Calculated properties

| compound | space group | system | functional | remark | result |
|---|---|---|---|---|---|
| wurtzite AlN | P63mc | B on Al's site next to Ca on Al's site, charge 0, spin 1/2, about Cs symmetry, nucleus: N with 1 B at 1.44 Å, 2 Al at 1.89 Å and 1 Ca at 2.25 Å, 3.36 Å from the atom with the most spin | PBEsol on HSE06 geometries | - | isotropic hyperfine parameter A_iso of ¹⁴N 1.05 MHz; axial part b of the ¹⁴N hyperfine interaction (A∥ = a_iso + 2b) 1.98 MHz; ¹⁴N nuclear quadrupole coupling constant 0.84 MHz; ∫(ρ↑ − ρ↓) dV over the atom's Voronoi cell 0.038 electrons |
| c-BN | - | Si-vacancy pair (Si_B–V_N), charge -1, spin 1/2, about C1 symmetry, nucleus: N with 4 B at 1.55 to 1.58 Å, 1.55 Å from the atom with the most spin | HSE06 | - | isotropic hyperfine parameter A_iso of ¹⁴N 10.9 MHz; axial part b of the ¹⁴N hyperfine interaction (A∥ = a_iso + 2b) 2.25 MHz; ∫(ρ↑ − ρ↓) dV over the atom's Voronoi cell 0.036 electrons; Ns↑ − Ns↓ in the atom's PAW sphere 0.004 electrons; p contribution to the site's PAW-sphere spin magnetisation 0.020 electrons |
| α-GaN | - | Mo interstitial, charge +3, spin 3/2, about Cs symmetry, nucleus: N with 3 Ga at 1.95 to 1.98 Å and 1 Mo at 2.04 Å, 2.04 Å from the atom with the most spin | r2SCAN on HSE06 geometries | in a test radical the isotropic part was over 25% off the all-electron value | isotropic hyperfine parameter A_iso of ¹⁴N 3.70 MHz; axial part b of the ¹⁴N hyperfine interaction (A∥ = a_iso + 2b) -1.56 MHz |
| cubic Y₂O₃ | - | Ca-N pair (Ca_Y–N_O), charge -1, spin 1/2, on the Y site with 6 O at a mean 2.28 Å, about C1 symmetry, nucleus: N with 3 Y at 2.27 to 2.34 Å and 1 Ca at 2.51 Å, part of the defect and with the most spin | PBEsol on HSE06 geometries | - | isotropic hyperfine parameter A_iso of ¹⁴N 11.6 MHz; axial part b of the ¹⁴N hyperfine interaction (A∥ = a_iso + 2b) 33.1 MHz; ¹⁴N nuclear quadrupole coupling constant 6.09 MHz; ∫(ρ↑ − ρ↓) dV over the atom's Voronoi cell 0.811 electrons |
| zinc-blende GaAs | #216 | N-Sn pair (N_As–Sn_Ga), charge 0, spin 1/2, about C3v symmetry, nucleus: N with 3 Ga at 2.03 Å and 1 Sn at 2.37 Å, part of the defect and with the most spin | PBEsol on HSE06 geometries | a mean over unlike nuclei or directions | isotropic hyperfine parameter A_iso of ¹⁴N 100 MHz; axial part b of the ¹⁴N hyperfine interaction (A∥ = a_iso + 2b) 6.01 MHz; ¹⁴N nuclear quadrupole coupling constant -0.24 MHz; ∫(ρ↑ − ρ↓) dV over the atom's Voronoi cell 0.168 electrons |
| β-Si₃N₄ | #176 | B-Mg pair (B_Si–Mg_Si), charge -2, spin 1/2, about Cs symmetry, nucleus: N with 1 B at 1.60 Å and 2 Si at 1.72 to 1.73 Å, 2.52 Å from the atom with the most spin, mean of 2 alike | HSE06 | - | isotropic hyperfine parameter A_iso of ¹⁴N 7.49 MHz; axial part b of the ¹⁴N hyperfine interaction (A∥ = a_iso + 2b) 2.14 MHz; ¹⁴N nuclear quadrupole coupling constant -2.55 MHz; EFG asymmetry parameter η 0.34; ∫(ρ↑ − ρ↓) dV over the atom's Voronoi cell 0.036 electrons; Ns↑ − Ns↓ in the atom's PAW sphere 0.003 electrons |
| HfSiO4 | I41/amd | N on O's site next to P on Si's site, charge +1, spin 1/2, about Cs symmetry, nucleus: N with 1 P at 1.63 Å and 2 Hf at 2.24 to 2.32 Å, part of the defect and with the most spin | HSE06 | - | isotropic hyperfine parameter A_iso of ¹⁴N 24.7 MHz; axial part b of the ¹⁴N hyperfine interaction (A∥ = a_iso + 2b) 38.7 MHz; ¹⁴N nuclear quadrupole coupling constant 5.41 MHz; EFG asymmetry parameter η 0.73; ∫(ρ↑ − ρ↓) dV over the atom's Voronoi cell 0.838 electrons; Ns↑ − Ns↓ in the atom's PAW sphere 0.019 electrons |
| HfZrO₄ | #7 | Al-N pair (Al_Zr–N_O), polar orthorhombic phase, Hf and Zr in alternate (001) planes, charge +1, spin 1/2, on the O site with 1 Hf and 2 Zr at a mean 2.11 Å, about C1 symmetry, nucleus: N with 1 O at 1.41 Å, 1 Al at 1.93 Å and 1 Hf at 2.34 Å, part of the defect and with the most spin | DD-PBE0 on HSE06 geometries | - | isotropic hyperfine parameter A_iso of ¹⁴N 30.9 MHz; axial part b of the ¹⁴N hyperfine interaction (A∥ = a_iso + 2b) 41.9 MHz; ¹⁴N nuclear quadrupole coupling constant -6.68 MHz; ∫(ρ↑ − ρ↓) dV over the atom's Voronoi cell 0.807 electrons |
| C | #227 | B-N pair (B_C–N_C), charge -1, spin 1/2, about Cs symmetry, nucleus: N with 2 C at 1.45 Å and 1 B at 1.52 Å, part of the defect, 2.0 Å from the atom with the most spin | r2SCAN on HSE06 geometries | in a test radical the isotropic part was over 25% off the all-electron value | isotropic hyperfine parameter A_iso of ¹⁴N 93.9 MHz; axial part b of the ¹⁴N hyperfine interaction (A∥ = a_iso + 2b) 11.5 MHz |
| Si2N2O | Cmc21 | C on N's site next to C on N's site, charge -1, spin 1/2, about C1 symmetry, nucleus: N with 3 Si at 1.71 to 1.75 Å, 5.53 Å from the atom with the most spin | DD-PBE0 on HSE06 geometries | - | isotropic hyperfine parameter A_iso of ¹⁴N 4.53 MHz; axial part b of the ¹⁴N hyperfine interaction (A∥ = a_iso + 2b) 0.56 MHz; ¹⁴N nuclear quadrupole coupling constant -2.25 MHz; ∫(ρ↑ − ρ↓) dV over the atom's Voronoi cell 0.011 electrons |
| ZrSiO4 | I41/amd | N on O's site next to a vacancy of O, charge +2, spin 1/2, about Cs symmetry, nucleus: N with 1 Si at 1.77 Å and 2 Zr at 2.23 to 2.28 Å, part of the defect and with the most spin | HSE06 | - | isotropic hyperfine parameter A_iso of ¹⁴N 25.6 MHz; axial part b of the ¹⁴N hyperfine interaction (A∥ = a_iso + 2b) 39.3 MHz; ¹⁴N nuclear quadrupole coupling constant 5.28 MHz; EFG asymmetry parameter η 0.37; ∫(ρ↑ − ρ↓) dV over the atom's Voronoi cell 0.874 electrons; Ns↑ − Ns↓ in the atom's PAW sphere 0.020 electrons |